When amorphous Ru₇₂Al₁₈N₁₀ (a-Ru₇₂Al₁₈N₁₀) (melt-quenched) is calculated with GGA-PBEsol (remark: a learned potential made the glass), the shortest d(N–N) is 2.50 Å, the minimum N–Al interatomic distance is 1.84 Å, the minimum N–Ru interatomic distance is 1.85 Å, the shortest d(Al–Al) is 2.59 Å, the minimum Al–Ru interatomic distance is 2.37 Å and the shortest d(Ru–Ru) is 2.35 Å.